Relaxed structures from a DFT study of N on O's site at the threading mixed (a+c) dislocation in ZnO (P63mc)

They can include metastable forms and reference structures, such as a clean host or a free molecule. Learned potentials proposed many of the starting structures, and made any amorphous part.

The defect in the dipole's cell (NO335Zn336, charge -1), relaxed in r2SCAN:
672
Lattice="19.4025 -19.5811 2.2742 19.1206 19.5811 -3.3933 0 0 10.4225" pbc="T T T"
O 21.895 9.297 -1.959
O 17.096 12.107 -2.009
O 23.552 12.122 -1.986
O 15.598 14.992 -1.962
O 20.343 12.104 -1.924
Zn 28.376 7.447 -1.785
O 18.89 14.916 -1.82
O 22.131 14.925 -1.812
Zn 13.812 10.293 -1.656
Zn 26.737 10.231 -1.619
O 17.656 17.72 -1.61
O 20.871 17.712 -1.601
Zn 15.41 7.356 -1.506
Zn 15.457 13.077 -1.464
Zn 26.912 4.707 -1.377
Zn 25.17 7.465 -1.438
Zn 17.02 10.213 -1.421
Zn 23.522 10.25 -1.387
Zn 25.185 13.049 -1.401
Zn 18.695 7.417 -1.305
Zn 21.958 7.449 -1.279
Zn 20.281 10.225 -1.325
Zn 18.711 13.017 -1.297
Zn 21.961 13.035 -1.278
Zn 23.745 4.672 -1.15
Zn 17.243 15.825 -1.184
Zn 20.518 4.662 -1.101
Zn 20.512 15.822 -1.123
Zn 35.739 0.9 -0.982
Zn 32.532 1.287 -0.964
Zn 28.911 2.151 -1.024
Zn 25.77 1.913 -0.923
Zn 19.267 18.618 -0.891
Zn 30.65 -0.521 -0.757
Zn 19.362 1.902 -0.815
Zn 22.568 1.899 -0.832
O 32.948 4.763 -0.685
Zn 21.335 -0.89 -0.48
Zn 24.536 -0.885 -0.512
Zn 27.709 -0.817 -0.534
O 8.455 1.939 -0.507
O 11.653 1.884 -0.522
Zn 34.599 3.748 -0.451
O 7.223 4.706 -0.279
Zn 26.589 -3.652 -0.164
Zn 13.01 0.554 -0.203
O 31.695 -4.401 -0.135
O 10.552 4.625 -0.116
O 9.029 7.479 -0.075
Zn 29.873 -3.522 0.026
Zn 3.65 0.912 0.036
Zn 6.849 0.927 0.02
Zn 10.029 0.872 0.009
N 29.794 4.714 -0.047
O 10.694 10.322 0.063
Zn 28.384 -6.418 0.159
Zn 17.033 -3.748 0.158
O 12.304 7.389 0.177
O 28.245 7.55 0.175
Zn 5.587 3.731 0.252
Zn 8.835 3.712 0.316
O 13.865 10.309 0.34
O 26.652 10.302 0.348
Zn 31.494 4.057 0.381
O 13.952 4.407 0.363
Zn 7.364 6.542 0.443
Zn 31.615 -6.315 0.467
Zn 12.125 3.57 0.525
Zn 29.902 6.532 0.546
O 15.467 7.364 0.493
O 25.107 7.485 0.529
O 15.505 13.112 0.527
O 12.336 -4.743 0.639
O 26.781 4.687 0.581
Zn 10.594 6.47 0.612
O 17.053 10.232 0.567
O 23.479 10.283 0.585
O 25.118 13.116 0.572
Zn 15.579 -6.592 0.689
O 33.842 -1.742 0.668
O 18.714 7.406 0.681
O 21.943 7.444 0.697
O 20.278 10.243 0.655
O 18.72 13.053 0.686
O 21.931 13.08 0.699
O 10.736 -7.502 0.798
O 17.242 4.551 0.784
O 23.713 4.638 0.823
Zn 12.229 9.285 0.801
Zn 28.329 9.377 0.8
O 17.267 15.881 0.806
Zn 33.327 -3.645 0.868
O 28.95 1.905 0.941
O 20.519 4.62 0.884
Zn 13.823 6.328 0.946
O 20.493 15.879 0.86
Zn 14.041 -3.96 1.046
O 35.764 0.992 1.003
O 32.59 1.304 1.006
Zn 26.777 6.574 1.042
Zn 13.795 12.205 0.964
O 25.775 1.826 1.063
Zn 28.5 3.844 1.099
Zn 15.396 9.269 1.078
Zn 25.126 9.342 1.123
O 19.241 18.682 1.088
O 7.588 -7.478 1.188
Zn 12.416 -6.611 1.22
O 9.294 -4.695 1.216
O 30.625 -0.6 1.188
O 16.167 1.721 1.196
O 19.374 1.828 1.172
O 22.579 1.837 1.152
Zn 17.065 12.105 1.211
Zn 15.56 14.953 1.246
Zn 17.074 6.473 1.262
Zn 23.584 6.53 1.316
Zn 18.655 9.297 1.256
Zn 21.91 9.321 1.275
Zn 20.334 12.101 1.306
Zn 23.564 12.125 1.251
Zn 10.81 -9.366 1.389
O 27.713 -0.953 1.435
Zn 35.489 -0.926 1.401
Zn 15.579 3.626 1.368
Zn 20.346 6.521 1.378
Zn 18.87 14.887 1.402
Zn 22.118 14.903 1.42
O 6.197 -4.641 1.477
O 11.335 -1.956 1.526
O 21.347 -0.968 1.504
O 24.551 -0.971 1.468
Zn 25.343 3.714 1.464
O 34.552 3.869 1.509
O 14.934 -1.363 1.572
O 18.128 -1.022 1.57
Zn 32.498 -0.652 1.575
Zn 18.895 3.723 1.563
Zn 22.15 3.727 1.582
Zn 17.637 17.663 1.615
Zn 20.848 17.674 1.627
Zn 9.249 -6.587 1.705
O 8.168 -1.828 1.666
Zn 10.944 -3.846 1.769
O 23.356 -3.759 1.791
O 26.624 -3.758 1.827
O 4.962 -1.838 1.758
O 12.966 0.582 1.751
Zn 27.447 0.988 1.771
Zn 30.713 1.54 1.752
Zn 34.218 1.963 1.801
O 20.137 -3.763 1.873
Zn 17.825 0.904 1.938
Zn 20.998 0.941 1.904
Zn 24.211 0.942 1.861
O 20.145 -14.893 2.041
O 23.36 -14.883 1.966
O 21.904 -6.549 2.044
O 25.149 -6.539 2.015
O 29.962 -3.658 2.031
O 10.047 0.948 1.981
O 3.674 0.956 2.017
O 6.877 0.979 1.999
O 21.901 -12.116 2.122
O 25.149 -12.095 2.093
O 23.57 -9.326 2.11
O 28.423 -6.474 2.147
O 16.968 -3.881 2.119
Zn 7.821 -3.721 2.095
Zn 14.851 0.636 2.121
O 16.995 -14.837 2.241
O 20.34 -9.344 2.219
O 26.834 -9.298 2.151
O 18.693 -6.593 2.237
Zn 4.625 -3.728 2.236
Zn 22.969 -1.856 2.219
Zn 26.171 -1.845 2.212
Zn 29.401 -1.716 2.168
O 5.613 3.777 2.237
Zn 19.844 -18.699 2.348
O 18.69 -12.097 2.293
Zn 19.773 -1.861 2.285
O 31.431 3.64 2.27
O 8.877 3.778 2.306
Zn 16.592 -1.971 2.386
Zn 13.061 -1.475 2.351
Zn 9.83 -0.98 2.354
Zn 6.585 -0.926 2.437
O 7.388 6.579 2.427
O 17.112 -9.332 2.489
O 31.678 -6.327 2.472
Zn 21.772 -4.647 2.538
Zn 24.993 -4.628 2.505
Zn 3.359 -0.942 2.483
O 12.207 3.672 2.53
Zn 33.06 4.652 2.541
Zn 21.769 -15.882 2.552
O 15.482 -12.077 2.62
Zn 28.287 -4.54 2.62
O 10.636 6.504 2.6
O 29.847 6.546 2.56
Zn 18.585 -15.907 2.669
Zn 23.535 -13.057 2.687
Zn 25.202 -10.231 2.743
Zn 23.54 -7.441 2.687
Zn 26.782 -7.399 2.723
O 15.487 -6.543 2.653
Zn 18.633 -4.695 2.718
Zn 11.731 1.737 2.697
Zn 2.07 1.851 2.739
Zn 5.279 1.88 2.712
Zn 8.489 1.87 2.725
Zn 20.319 -13.079 2.782
Zn 21.98 -10.267 2.783
Zn 28.439 -10.222 2.844
Zn 20.35 -7.474 2.805
O 12.272 9.285 2.798
O 28.251 9.329 2.767
O 13.912 -9.303 2.9
Zn 30.03 -7.348 2.92
O 13.842 -3.666 2.894
O 33.406 -3.579 2.877
Zn 7.237 4.676 2.946
O 13.876 6.325 2.95
Zn 17.139 -13.049 3.024
Zn 18.775 -10.261 2.969
Zn 31.585 -4.395 3.045
O 26.685 6.514 3.017
O 13.851 12.196 2.966
O 12.291 -12.033 3.076
Zn 17.161 -7.473 3.095
O 28.338 3.675 3.076
Zn 10.533 4.581 3.094
Zn 9.005 7.476 3.143
O 15.437 9.248 3.075
O 25.075 9.312 3.094
O 12.328 -6.504 3.188
Zn 15.503 -4.658 3.203
Zn 30.038 4.685 3.164
O 18.67 9.278 3.24
O 17.095 12.108 3.203
O 23.55 12.125 3.225
O 15.597 14.994 3.25
Zn 15.581 -10.252 3.309
O 17.106 6.433 3.252
O 23.533 6.475 3.293
O 21.893 9.297 3.252
Zn 10.652 10.334 3.277
O 20.342 12.105 3.287
Zn 13.957 -12.996 3.435
O 10.721 -9.269 3.355
O 35.468 -0.863 3.38
O 15.643 3.547 3.375
O 25.271 3.632 3.436
O 20.336 6.476 3.359
Zn 12.24 7.379 3.385
Zn 28.353 7.475 3.4
O 18.889 14.916 3.391
O 22.13 14.927 3.399
O 32.428 -0.609 3.539
Zn 13.841 4.404 3.543
Zn 13.999 -7.471 3.554
O 18.901 3.656 3.553
O 22.115 3.656 3.564
Zn 26.729 10.243 3.593
Zn 13.813 10.293 3.555
O 17.655 17.721 3.601
O 20.87 17.714 3.61
O 9.157 -6.497 3.673
O 10.802 -3.701 3.734
O 30.614 1.323 3.722
Zn 15.41 7.356 3.705
Zn 15.457 13.079 3.748
Zn 12.39 -10.224 3.751
O 24.136 0.855 3.842
O 27.346 0.885 3.758
O 34.226 2.082 3.779
Zn 26.884 4.727 3.793
Zn 25.163 7.473 3.774
Zn 17.019 10.214 3.79
Zn 23.518 10.254 3.823
Zn 25.182 13.054 3.811
Zn 12.507 -4.677 3.889
Zn 33.821 -1.859 3.882
O 17.781 0.831 3.915
O 20.948 0.862 3.884
Zn 18.694 7.418 3.906
Zn 21.956 7.45 3.931
Zn 20.28 10.226 3.886
Zn 18.71 13.018 3.914
Zn 21.959 13.037 3.933
Zn 10.834 -7.452 4.046
Zn 17.211 4.605 3.994
Zn 17.243 15.826 4.027
O 7.73 -3.634 4.068
O 14.771 0.583 4.082
Zn 28.884 2.083 4.122
Zn 20.516 4.663 4.113
Zn 23.741 4.673 4.063
Zn 20.511 15.823 4.088
O 4.571 -3.66 4.214
O 22.919 -1.926 4.197
O 26.127 -1.924 4.19
O 29.308 -1.881 4.155
Zn 35.739 0.902 4.228
Zn 32.533 1.285 4.236
O 19.862 -18.643 4.33
O 19.72 -1.934 4.263
O 12.97 -1.327 4.316
O 9.738 -0.884 4.341
Zn 25.755 1.908 4.298
Zn 19.266 18.619 4.319
Zn 7.63 -7.46 4.432
O 16.591 -2.098 4.363
O 6.515 -0.848 4.418
Zn 16.154 1.855 4.407
Zn 19.36 1.902 4.398
Zn 22.562 1.898 4.381
O 21.781 -15.835 4.532
Zn 9.327 -4.721 4.464
O 21.714 -4.691 4.512
O 24.964 -4.669 4.489
O 3.312 -0.876 4.463
Zn 30.656 -0.534 4.456
O 32.931 4.797 4.504
O 18.582 -15.839 4.646
O 28.294 -4.595 4.619
O 23.541 -13.021 4.666
O 25.208 -10.216 4.724
O 23.519 -7.451 4.664
O 26.796 -7.41 4.711
O 18.54 -4.753 4.685
Zn 6.194 -4.66 4.717
Zn 21.334 -0.891 4.732
Zn 24.532 -0.89 4.699
Zn 27.701 -0.831 4.685
O 2.029 1.908 4.718
O 5.239 1.937 4.692
O 8.454 1.939 4.705
O 11.653 1.884 4.69
O 20.309 -13.039 4.757
O 21.961 -10.248 4.757
O 28.47 -10.21 4.834
O 20.295 -7.484 4.774
Zn 11.254 -2.077 4.767
Zn 14.901 -1.292 4.805
Zn 18.115 -0.911 4.794
Zn 34.585 3.756 4.76
O 18.733 -10.246 4.938
O 30.085 -7.356 4.922
Zn 8.13 -1.88 4.896
O 7.222 4.707 4.933
O 17.107 -13 4.991
Zn 23.342 -3.684 5.02
Zn 26.586 -3.663 5.048
Zn 4.934 -1.874 4.988
Zn 13.009 0.554 5.007
Zn 18.276 -17.738 5.091
O 17.078 -7.505 5.062
O 31.695 -4.402 5.076
Zn 20.144 -3.679 5.106
O 10.552 4.625 5.095
O 29.85 4.783 5.139
O 9.03 7.48 5.136
Zn 23.396 -14.915 5.2
Zn 25.138 -6.48 5.247
O 15.351 -4.77 5.156
Zn 29.871 -3.53 5.237
Zn 3.649 0.913 5.247
Zn 6.848 0.928 5.231
Zn 10.029 0.873 5.22
Zn 20.203 -14.931 5.281
Zn 25.156 -12.096 5.323
O 15.514 -10.261 5.275
Zn 23.582 -9.296 5.345
Zn 21.918 -6.492 5.28
O 10.694 10.323 5.275
O 13.897 -13.032 5.406
Zn 21.938 -12.119 5.36
Zn 26.818 -9.272 5.377
Zn 28.384 -6.422 5.371
Zn 17.034 -3.746 5.369
O 12.304 7.389 5.388
O 28.241 7.542 5.366
Zn 17.083 -14.893 5.492
Zn 18.76 -12.112 5.535
Zn 20.382 -9.319 5.461
O 13.898 -7.512 5.519
Zn 18.737 -6.538 5.481
Zn 5.587 3.731 5.464
Zn 8.834 3.712 5.527
Zn 31.559 4.038 5.557
O 13.954 4.406 5.575
O 13.866 10.309 5.552
O 26.655 10.299 5.561
O 12.317 -10.254 5.718
Zn 17.184 -9.345 5.732
Zn 31.616 -6.316 5.679
Zn 12.126 3.57 5.737
Zn 7.364 6.542 5.655
O 15.468 7.364 5.704
O 25.114 7.485 5.742
O 15.504 13.112 5.738
O 26.841 4.711 5.757
Zn 10.594 6.47 5.823
Zn 29.924 6.631 5.758
O 17.053 10.231 5.779
O 23.48 10.283 5.796
O 25.12 13.115 5.784
Zn 15.571 -12.131 5.856
Zn 15.581 -6.586 5.899
O 12.338 -4.737 5.851
O 33.838 -1.737 5.882
O 18.717 7.405 5.893
O 21.947 7.443 5.907
O 20.279 10.242 5.866
O 18.72 13.053 5.897
O 21.932 13.08 5.91
O 10.737 -7.493 6.011
O 17.248 4.551 5.997
O 23.746 4.64 6.036
Zn 12.229 9.285 6.013
Zn 28.328 9.371 6.015
O 17.267 15.88 6.017
Zn 14.002 -9.362 6.143
Zn 33.326 -3.643 6.08
O 28.981 1.957 6.088
O 20.532 4.619 6.097
O 20.494 15.878 6.072
O 35.764 0.994 6.213
O 32.586 1.322 6.211
Zn 13.823 6.328 6.157
Zn 13.794 12.206 6.175
Zn 12.404 -12.119 6.308
Zn 14.043 -3.95 6.26
O 25.801 1.847 6.278
Zn 28.504 3.845 6.288
Zn 26.781 6.586 6.276
Zn 15.396 9.269 6.289
Zn 25.125 9.344 6.335
O 19.241 18.681 6.299
O 7.585 -7.469 6.398
Zn 12.418 -6.605 6.431
O 9.294 -4.691 6.428
O 30.621 -0.58 6.402
O 16.169 1.72 6.408
O 19.379 1.828 6.384
O 22.589 1.84 6.364
Zn 17.065 12.105 6.422
Zn 17.076 6.473 6.473
Zn 23.587 6.531 6.529
Zn 18.656 9.297 6.467
Zn 21.911 9.32 6.487
Zn 20.334 12.101 6.517
Zn 23.564 12.125 6.464
Zn 15.559 14.954 6.458
Zn 10.812 -9.357 6.601
Zn 35.489 -0.925 6.613
Zn 15.583 3.626 6.579
Zn 20.35 6.521 6.59
Zn 18.87 14.886 6.614
Zn 22.118 14.903 6.631
O 6.196 -4.637 6.688
O 11.335 -1.953 6.737
O 21.35 -0.965 6.715
O 24.556 -0.959 6.678
O 27.722 -0.912 6.653
Zn 25.394 3.742 6.677
O 34.51 3.88 6.719
O 14.933 -1.366 6.783
O 18.129 -1.022 6.782
Zn 32.497 -0.638 6.785
Zn 18.904 3.724 6.773
Zn 22.172 3.733 6.792
Zn 17.637 17.662 6.827
Zn 20.848 17.674 6.838
Zn 9.248 -6.582 6.916
O 8.167 -1.826 6.877
Zn 10.944 -3.843 6.98
O 23.359 -3.752 7.003
O 26.629 -3.742 7.039
O 4.961 -1.836 6.969
O 12.967 0.583 6.962
Zn 27.492 1.04 6.999
Zn 30.709 1.543 6.967
Zn 34.221 1.964 7.009
O 18.234 -17.673 7.068
O 20.139 -3.761 7.084
Zn 17.828 0.905 7.15
Zn 21.007 0.946 7.116
Zn 24.231 0.958 7.07
O 23.358 -14.883 7.178
O 25.151 -6.531 7.228
O 29.963 -3.651 7.24
O 10.047 0.949 7.193
O 3.672 0.958 7.228
O 6.877 0.98 7.211
O 20.14 -14.893 7.254
O 21.902 -12.115 7.334
O 25.149 -12.094 7.304
O 23.571 -9.323 7.322
O 21.907 -6.546 7.256
O 16.969 -3.881 7.33
Zn 7.82 -3.719 7.307
Zn 14.852 0.635 7.332
O 20.343 -9.342 7.43
O 26.834 -9.295 7.363
O 18.695 -6.591 7.448
O 28.423 -6.47 7.359
Zn 4.624 -3.725 7.447
Zn 22.977 -1.847 7.43
Zn 26.182 -1.824 7.42
Zn 29.403 -1.709 7.378
O 31.343 3.682 7.388
O 5.61 3.779 7.449
O 16.986 -14.834 7.458
O 18.694 -12.094 7.503
Zn 19.776 -1.858 7.496
O 8.876 3.779 7.517
Zn 19.843 -18.697 7.558
Zn 16.593 -1.971 7.598
Zn 13.06 -1.47 7.563
Zn 9.829 -0.979 7.566
Zn 6.584 -0.925 7.648
O 7.386 6.579 7.638
O 17.118 -9.328 7.7
O 31.678 -6.325 7.683
Zn 21.775 -4.643 7.749
Zn 24.999 -4.618 7.716
Zn 3.358 -0.94 7.694
O 12.207 3.673 7.741
O 29.836 6.522 7.71
Zn 21.766 -15.881 7.764
O 15.492 -12.069 7.825
Zn 28.289 -4.534 7.833
Zn 33.007 4.634 7.786
O 10.635 6.505 7.812
Zn 18.579 -15.906 7.883
Zn 23.536 -13.056 7.899
Zn 23.543 -7.437 7.898
Zn 26.783 -7.396 7.935
O 15.488 -6.544 7.864
Zn 18.635 -4.693 7.93
Zn 11.731 1.737 7.909
Zn 5.278 1.881 7.924
Zn 8.489 1.871 7.936
Zn 20.322 -13.079 7.994
Zn 21.983 -10.265 7.994
Zn 25.203 -10.23 7.955
Zn 20.352 -7.471 8.016
Zn 2.069 1.852 7.951
O 12.272 9.285 8.009
O 28.256 9.303 7.98
Zn 28.439 -10.221 8.056
O 13.918 -9.304 8.11
Zn 30.029 -7.347 8.132
O 13.843 -3.668 8.11
O 33.405 -3.578 8.088
Zn 17.146 -13.044 8.237
Zn 18.779 -10.259 8.182
O 28.284 3.633 8.218
Zn 7.236 4.676 8.157
O 13.876 6.325 8.161
O 26.697 6.498 8.244
O 13.851 12.196 8.177
O 12.313 -12.04 8.281
Zn 17.164 -7.47 8.306
Zn 31.585 -4.394 8.257
Zn 10.533 4.582 8.305
O 15.437 9.249 8.286
O 25.078 9.306 8.305
O 12.328 -6.508 8.4
Zn 15.504 -4.659 8.414
Zn 9.005 7.476 8.355
Zn 15.589 -10.246 8.522
Zn 30 4.673 8.469
O 17.106 6.433 8.463
O 23.534 6.475 8.503
O 18.671 9.278 8.451
Zn 10.651 10.335 8.489
O 10.724 -9.28 8.568
O 35.467 -0.865 8.591
O 15.642 3.547 8.586
O 25.274 3.639 8.644
O 20.337 6.477 8.571
Zn 12.239 7.38 8.596
Zn 13.988 -12.979 8.666
O 32.426 -0.605 8.747
Zn 14.001 -7.471 8.766
O 18.901 3.655 8.763
O 22.117 3.656 8.772
Zn 13.841 4.404 8.754
O 9.159 -6.5 8.884
O 10.802 -3.702 8.945
O 30.613 1.338 8.934
Zn 12.401 -10.221 8.964
O 27.381 0.91 8.981
O 34.226 2.076 8.985
Zn 12.506 -4.68 9.099
Zn 33.817 -1.856 9.091
O 17.782 0.831 9.127
O 20.951 0.864 9.095
O 24.145 0.86 9.05
Zn 17.211 4.604 9.204
Zn 10.834 -7.458 9.256
O 7.731 -3.635 9.28
O 14.772 0.582 9.292
O 4.571 -3.66 9.425
O 22.923 -1.923 9.408
O 26.132 -1.913 9.397
O 29.31 -1.878 9.361
O 19.86 -18.641 9.541
O 19.721 -1.934 9.473
O 12.97 -1.327 9.527
Zn 7.631 -7.461 9.645
O 16.591 -2.099 9.575
O 9.738 -0.884 9.553
O 6.515 -0.849 9.63
Zn 16.155 1.855 9.617
O 21.775 -15.833 9.744
Zn 9.328 -4.723 9.676
O 21.715 -4.689 9.723
O 24.968 -4.663 9.699
O 3.312 -0.877 9.675
O 28.296 -4.59 9.831
O 18.567 -15.836 9.859
O 23.538 -13.02 9.877
O 25.208 -10.215 9.936
O 23.52 -7.448 9.875
O 26.796 -7.408 9.922
O 18.54 -4.755 9.897
Zn 6.194 -4.661 9.929
O 2.029 1.907 9.929
O 5.239 1.936 9.903
O 20.303 -13.038 9.969
O 21.96 -10.248 9.969
O 28.47 -10.209 10.045
O 20.295 -7.485 9.985
Zn 11.255 -2.078 9.978
Zn 14.9 -1.293 10.017
Zn 18.116 -0.912 10.004
O 30.084 -7.355 10.133
Zn 8.13 -1.881 10.107
O 17.095 -13 10.203
O 18.73 -10.249 10.151
Zn 23.343 -3.682 10.23
Zn 4.934 -1.875 10.2
Zn 18.276 -17.737 10.304
O 17.077 -7.51 10.273
Zn 20.144 -3.679 10.317
Zn 23.392 -14.914 10.41
O 15.353 -4.775 10.367
Zn 20.193 -14.931 10.491
Zn 25.154 -12.095 10.534
O 15.509 -10.27 10.488
Zn 21.917 -6.491 10.491
Zn 25.138 -6.476 10.457
O 13.88 -13.047 10.629
Zn 21.934 -12.119 10.571
Zn 23.581 -9.295 10.556
Zn 26.818 -9.27 10.588
Zn 17.055 -14.895 10.699
Zn 18.752 -12.116 10.748
Zn 20.379 -9.321 10.672
O 13.897 -7.52 10.731
Zn 18.735 -6.54 10.692
O 12.313 -10.269 10.927
Zn 17.179 -9.351 10.944
Zn 15.557 -12.14 11.077
Zn 13.995 -9.37 11.357
Zn 12.381 -12.134 11.538
O 18.234 -17.676 12.281
